Calculated properties

When the Ba2Sr(CO3)3(11-26) surface in P63mc, No. 186 is calculated with DFT-r2SCAN, the E_surf is 0.56 J/m2.